Crystal	Space group	System	Functional	Result
InAlAs2	P-3m1	(10-10) surface, 13.3 Å film	r²SCAN	mean distance to the closest neighbouring atom 2.609 Å; film thickness (nucleus to nucleus) 12.57 Å; closest atom–atom distance 2.498 Å
SbScSe2Te	R3m, #160	atomically thin sheet, 2 layers	PBE+D3(BJ)	mean distance to the closest neighbouring atom 2.803 Å; thickness t measured between outermost atomic centres 16.40 Å; average interlayer spacing 9.625 Å